Compound & Symmetry & System & Method & Lattice thermal conductivity along c at 300 K by the Boltzmann equation in r2SCAN [W/(m K)] \\
\hline
IrVGe & F$\bar{4}$3m & temperature: 300 & r²SCAN & 34.20 \\
AlLuGeO$_{5}$ & Pbam & temperature: 300 & r²SCAN & 8.52 \\
PtI2 & Pnnm & temperature: 300 & r2SCAN+rVV10 & 5.71 \\
GaGe$_{2}$As & R3m & temperature: 300 & r2SCAN+rVV10 & 36.43 \\